Computed values

Formula & Space group & System & Theory & Remark & Formation energy from the elements [eV/atom] & experimental value \\
\hline
AsBiSb$_2$SeTe$_5$ & Cm, #8 & - & PET-MAD-S 1.6+D3(BJ) (machine-learned potential) & - & -0.14 & - \\
O$_4$RuW & P$\bar{4}$2$_1$m, #113 & - & PBE & doubtful: it includes the strain energy of another functional's geometry & -1.60 & - \\
BFeNi & Ima2, #46 & - & SevenNet-0 (machine-learned potential) & - & -0.29 & - \\
GeMoSi$_3$W & Cm, #8 & - & optB88-vdW & doubtful: it includes the strain energy of another functional's geometry & -0.12 & - \\
Br$_6$KP$_3$Rb$_2$Ti$_3$ & P$\bar{6}$2m, #189 & - & PBE & doubtful: it includes the strain energy of another functional's geometry & -1.06 & - \\
Fe5Co2Pd3 & P4/mmm & - & PET-OMat-S (machine-learned potential) & - & -0.03 & - \\
CaZn$_5$ & P6/mmm, #191 & - & PBE & - & -0.22 & formation enthalpy = -138.1 kJ/mol (ξ) \\
HfS$_4$Sn & C2/m, #12 & 2D form, layer count 1 & rSCAN & doubtful: it includes the strain energy of another functional's geometry & -1.11 & - \\